{"formula": "Zn4GeSiO8", "sg": "P3m1", "xc": "PBEsol", "hole effective mass (harmonic mean over directions) [m_e]": 1.308, "modulus of rigidity (Hill average) [GPa]": 29.68, "polycrystalline Young's modulus (Hill) [GPa]": 82.92, "stiffness matrix element C11 [GPa]": 150.6, "stiffness matrix element C12 [GPa]": 121.5}